DFT results

DFT (PBEsol) predicts that MoNb2 [P-3m1] has an elastic tensor component C13 of 191.1 GPa, an elastic tensor component C33 of 232.7 GPa, an elastic tensor component C44 of 78.69 GPa, an unscreened plasma energy averaged over polarisation directions of 8.185 eV, an intraband plasma energy for polarisation parallel to the basal plane of 8.217 eV and an intraband plasma frequency ωp (E ∥ c) of 8.120 eV.
r2SCAN meta-GGA predicts that RhCuAl2 [P4/mmm] has an elastic tensor component C13 of 142.7 GPa, an elastic tensor component C33 of 213.9 GPa, an elastic tensor component C44 of 116.6 GPa, a Poisson's ratio (Voigt–Reuss–Hill average) of 0.299, a speed of sound (longitudinal, polycrystalline) of 6.265 km s⁻¹ and a polycrystalline shear wave velocity of 3.355 km s⁻¹.
r2SCAN meta-GGA predicts that ZrHfCN [P3m1] has an elastic tensor component C13 of 91.23 GPa, an elastic tensor component C33 of 568.4 GPa, an elastic tensor component C44 of 114.1 GPa, an unscreened plasma energy averaged over polarisation directions of 4.466 eV, an intraband plasma energy for polarisation parallel to the basal plane of 3.728 eV and an intraband plasma frequency ωp (E ∥ c) of 5.660 eV.
r2SCAN meta-GGA gives Al2CuTi [P4/mmm] an elastic tensor component C13 of 87.70 GPa, an elastic tensor component C33 of 197.5 GPa, an elastic tensor component C44 of 105.8 GPa, an unscreened plasma energy averaged over polarisation directions of 4.685 eV, an intraband plasma energy for polarisation parallel to the basal plane of 4.410 eV and an intraband plasma frequency ωp (E ∥ c) of 5.191 eV.
DFT (PBEsol) gives AlInP2 [P3m1] an elastic tensor component C13 of 40.66 GPa, an elastic tensor component C33 of 152.9 GPa, an elastic tensor component C44 of 30.14 GPa, a Poisson's ratio (Voigt–Reuss–Hill average) of 0.289, an empirically estimated Vickers hardness of 5.589 GPa and a speed of sound (longitudinal, polycrystalline) of 5.803 km s⁻¹.
DFT-LDA gives BeLiSb [P4/nmm] an elastic tensor component C13 of 20.45 GPa, an elastic tensor component C33 of 65.19 GPa, an elastic tensor component C44 of 25.96 GPa, a Poisson's ratio (Voigt–Reuss–Hill average) of 0.271, a speed of sound (longitudinal, polycrystalline) of 4.156 km s⁻¹ and a polycrystalline shear wave velocity of 2.331 km s⁻¹.
DFT (PBEsol) predicts that AuCu2In [P-3m1] has an elastic tensor component C13 of 107.5 GPa, an elastic tensor component C33 of 199.8 GPa, an elastic tensor component C44 of 49.86 GPa, an unscreened plasma energy averaged over polarisation directions of 7.719 eV, an intraband plasma energy for polarisation parallel to the basal plane of 8.102 eV and an intraband plasma frequency ωp (E ∥ c) of 6.887 eV.
DFT (PBEsol) gives AlCu [P63/mmc] an elastic tensor component C13 of 79.96 GPa, an elastic tensor component C33 of 257.7 GPa, an elastic tensor component C44 of 51.34 GPa, an unscreened plasma energy averaged over polarisation directions of 6.271 eV, an intraband plasma energy for polarisation parallel to the basal plane of 6.181 eV and an intraband plasma frequency ωp (E ∥ c) of 6.446 eV.
DFT-LDA gives InBN2 [P-4m2] an elastic tensor component C13 of 166.4 GPa, an elastic tensor component C33 of 455.2 GPa, an elastic tensor component C44 of 127.4 GPa, a Poisson's ratio (Voigt–Reuss–Hill average) of 0.279, a speed of sound (longitudinal, polycrystalline) of 7.727 km s⁻¹ and a polycrystalline shear wave velocity of 4.277 km s⁻¹.
DFT (PBEsol) gives AlCuNi [P3m1] an elastic tensor component C13 of 97.02 GPa, an elastic tensor component C33 of 306.4 GPa, an elastic tensor component C44 of 58.93 GPa, an unscreened plasma energy averaged over polarisation directions of 5.897 eV, an intraband plasma energy for polarisation parallel to the basal plane of 5.350 eV and an intraband plasma frequency ωp (E ∥ c) of 6.862 eV.
DFT (PBEsol) predicts that TiTaC2 [P4/mmm] has an elastic tensor component C13 of 113.8 GPa, an elastic tensor component C33 of 704.9 GPa, an elastic tensor component C44 of 199.1 GPa, a Poisson's ratio (Voigt–Reuss–Hill average) of 0.202, a speed of sound (longitudinal, polycrystalline) of 7.844 km s⁻¹ and a polycrystalline shear wave velocity of 4.796 km s⁻¹.
DFT (PBEsol) gives AlBPSb [P3m1] an elastic tensor component C13 of 33.85 GPa, an elastic tensor component C33 of 224.1 GPa, an elastic tensor component C44 of 40.94 GPa, a Poisson's ratio (Voigt–Reuss–Hill average) of 0.237, an empirically estimated Vickers hardness of 8.755 GPa and a speed of sound (longitudinal, polycrystalline) of 6.415 km s⁻¹.
DFT (PBEsol) gives InScY2N4 [R-3m] an elastic tensor component C13 of 94.97 GPa, an elastic tensor component C33 of 340.1 GPa, an elastic tensor component C44 of 94.31 GPa, a Poisson's ratio (Voigt–Reuss–Hill average) of 0.250, a speed of sound (longitudinal, polycrystalline) of 7.215 km s⁻¹ and a polycrystalline shear wave velocity of 4.167 km s⁻¹.
r2SCAN meta-GGA predicts that HfTaC2 [P4/mmm] has an elastic tensor component C13 of 136.3 GPa, an elastic tensor component C33 of 609.1 GPa, an elastic tensor component C44 of 200.8 GPa, a Poisson's ratio (Voigt–Reuss–Hill average) of 0.205, a speed of sound (longitudinal, polycrystalline) of 6.521 km s⁻¹ and a polycrystalline shear wave velocity of 3.971 km s⁻¹.
DFT (PBEsol) gives alpha-MoB2 [P6/mmm] (cell parameters taken from NbB2) an elastic tensor component C13 of 199.6 GPa, an elastic tensor component C33 of 323.4 GPa, an elastic tensor component C44 of 127.3 GPa, an unscreened plasma energy averaged over polarisation directions of 7.965 eV, an intraband plasma energy for polarisation parallel to the basal plane of 7.535 eV and an intraband plasma frequency ωp (E ∥ c) of 8.762 eV.
DFT (PBEsol) gives ZnHgS2 [P3m1] an elastic tensor component C13 of 47.91 GPa, an elastic tensor component C33 of 128.0 GPa, an elastic tensor component C44 of 19.83 GPa, a Poisson's ratio (Voigt–Reuss–Hill average) of 0.349, a speed of sound (longitudinal, polycrystalline) of 3.947 km s⁻¹ and a polycrystalline shear wave velocity of 1.901 km s⁻¹.
DFT (PBEsol) gives VZrN2 [R-3m] an elastic tensor component C13 of 208.6 GPa, an elastic tensor component C33 of 468.5 GPa, an elastic tensor component C44 of 208.9 GPa, a Poisson's ratio (Voigt–Reuss–Hill average) of 0.260, a speed of sound (longitudinal, polycrystalline) of 8.540 km s⁻¹ and a polycrystalline shear wave velocity of 4.862 km s⁻¹.
DFT (PBEsol) predicts that YAlN2 [P3m1] (-3% biaxial strain in the (0001) plane) has an elastic tensor component C13 of 116.5 GPa, an elastic tensor component C33 of 265.4 GPa, an elastic tensor component C44 of 10.46 GPa, a strain energy of 15.01 meV per atom, a mean in-plane stress σ∥ (positive = tensile) of -5.872 GPa and a Poisson's ratio (Voigt–Reuss–Hill average) of 0.406.
DFT (PBEsol) predicts that wurtzite BeTe has an elastic tensor component C13 of 23.57 GPa, an elastic tensor component C33 of 139.5 GPa, an elastic tensor component C44 of 33.60 GPa, a Poisson's ratio (Voigt–Reuss–Hill average) of 0.225, a speed of sound (longitudinal, polycrystalline) of 4.729 km s⁻¹ and a polycrystalline shear wave velocity of 2.818 km s⁻¹.
DFT (PBEsol) gives Al2PSb [P-4m2] (+1.5% strain applied along the [001] axis) an elastic tensor component C13 of 47.92 GPa, an elastic tensor component C33 of 103.0 GPa, an elastic tensor component C44 of 44.50 GPa, a strain energy of 1.164 meV per atom, a uniaxial stress (+ tensile, − compressive) of 1.037 GPa and a Poisson's ratio (Voigt–Reuss–Hill average) of 0.270.
DFT (PBEsol) predicts that Ti2CuGa [I4/mmm] has an elastic tensor component C13 of 127.0 GPa, an elastic tensor component C33 of 184.1 GPa, an elastic tensor component C44 of 110.0 GPa, an unscreened plasma energy averaged over polarisation directions of 4.908 eV, an intraband plasma energy for polarisation parallel to the basal plane of 5.269 eV and an intraband plasma frequency ωp (E ∥ c) of 4.093 eV.
PBE+D3(BJ) gives MoSeTe [R3m] an elastic tensor component C13 of 21.08 GPa, an elastic tensor component C33 of 61.40 GPa, an elastic tensor component C44 of 23.92 GPa and a Poisson's ratio (Voigt–Reuss–Hill average) of 0.217.
DFT (PBEsol) predicts that NbCo2Cu [P4/mmm] has an elastic tensor component C13 of 142.1 GPa, an elastic tensor component C33 of 373.1 GPa, an elastic tensor component C44 of 82.43 GPa, an unscreened plasma energy averaged over polarisation directions of 2.634 eV, an intraband plasma energy for polarisation parallel to the basal plane of 2.669 eV and an intraband plasma frequency ωp (E ∥ c) of 2.562 eV.
DFT (PBEsol) predicts that InGa2N3 [P3m1] has an elastic tensor component C13 of 88.98 GPa, an elastic tensor component C33 of 346.2 GPa, an elastic tensor component C44 of 65.76 GPa, a Poisson's ratio (Voigt–Reuss–Hill average) of 0.293, an empirically estimated Vickers hardness of 11.95 GPa and a speed of sound (longitudinal, polycrystalline) of 6.468 km s⁻¹.
DFT (PBEsol) predicts that YTe [P-6m2] has an elastic tensor component C13 of 47.93 GPa, an elastic tensor component C33 of 142.8 GPa, an elastic tensor component C44 of 62.06 GPa, a Poisson's ratio (Voigt–Reuss–Hill average) of 0.257, a speed of sound (longitudinal, polycrystalline) of 4.303 km s⁻¹ and a polycrystalline shear wave velocity of 2.462 km s⁻¹.
DFT (PBEsol) gives hcp Hf [P63/mmc] (at p = 3 GPa) an elastic tensor component C13 of 82.15 GPa, an elastic tensor component C33 of 221.4 GPa, an elastic tensor component C44 of 50.94 GPa, a Poisson's ratio (Voigt–Reuss–Hill average) of 0.301, a speed of sound (longitudinal, polycrystalline) of 3.776 km s⁻¹ and a polycrystalline shear wave velocity of 2.014 km s⁻¹. In the lab, Hf (P63/mmc) at ambient pressure shows a C13 of 66.1 GPa (single crystal, 298 K) and a C44 of 55.7 GPa. In the lab, Hf (hcp, P63/mmc) at ambient pressure shows a C33 of 196.9 GPa (single crystal, 298 K, contains 4.1 mass% Zr), a Poisson's ratio of 0.289, a longitudinal speed of sound of 3671 m/s, or 3.671 km/s (293 K) and a transverse speed of sound of 2000 m/s.
DFT (PBEsol) gives wurtzite CdS an elastic tensor component C13 of 45.07 GPa, an elastic tensor component C33 of 94.35 GPa, an elastic tensor component C44 of 14.93 GPa, a Poisson's ratio (Voigt–Reuss–Hill average) of 0.371, a speed of sound (longitudinal, polycrystalline) of 4.172 km s⁻¹ and a polycrystalline shear wave velocity of 1.887 km s⁻¹. When it is measured, the C13 is 48 GPa (greenockite, single crystal), the C33 is 91.83 GPa (wurtzite, single crystal, 300 K, adiabatic), the C44 is 15 GPa (greenockite, 298 K), the Poisson's ratio is 0.38 (hexagonal, polycrystal, 293 K), the longitudinal speed of sound is 4.24 km/s (wurtzite) and the transverse speed of sound is 1800 m/s, or 1.8 km/s (hexagonal, class 6mm, piezoelectrically stiffened shear mode v4D).
DFT (PBEsol) gives L10 CuAu (at p = 12 GPa) an elastic tensor component C13 of 223.2 GPa, an elastic tensor component C33 of 240.4 GPa, an elastic tensor component C44 of 102.0 GPa, a Poisson's ratio (Voigt–Reuss–Hill average) of 0.402, a speed of sound (longitudinal, polycrystalline) of 4.294 km s⁻¹ and a polycrystalline shear wave velocity of 1.736 km s⁻¹.
DFT (PBEsol) predicts that PdTe2 [P-3m1] (at 2 GPa) has an elastic tensor component C13 of 61.85 GPa, an elastic tensor component C33 of 100.3 GPa, an elastic tensor component C44 of 44.64 GPa, a Poisson's ratio (Voigt–Reuss–Hill average) of 0.313, a speed of sound (longitudinal, polycrystalline) of 3.896 km s⁻¹ and a polycrystalline shear wave velocity of 2.034 km s⁻¹.
DFT (PBEsol) predicts that chalcopyrite CdGeP2 [I-42d] has an elastic tensor component C13 of 58.06 GPa, an elastic tensor component C33 of 98.88 GPa, an elastic tensor component C44 of 49.48 GPa, a Poisson's ratio (Voigt–Reuss–Hill average) of 0.284, a speed of sound (longitudinal, polycrystalline) of 5.150 km s⁻¹ and a polycrystalline shear wave velocity of 2.826 km s⁻¹.
PBEsol+D3(BJ) gives BeCdSSe [P3m1] an elastic tensor component C13 of 46.48 GPa, an elastic tensor component C33 of 173.4 GPa, an elastic tensor component C44 of 22.93 GPa, a Poisson's ratio (Voigt–Reuss–Hill average) of 0.327, a speed of sound (longitudinal, polycrystalline) of 4.604 km s⁻¹ and a polycrystalline shear wave velocity of 2.335 km s⁻¹.
DFT (PBEsol) gives InAl2P2As [P3m1] an elastic tensor component C13 of 41.21 GPa, an elastic tensor component C33 of 145.1 GPa, an elastic tensor component C44 of 32.54 GPa, a Poisson's ratio (Voigt–Reuss–Hill average) of 0.283, an empirically estimated Vickers hardness of 5.685 GPa and a speed of sound (longitudinal, polycrystalline) of 5.794 km s⁻¹.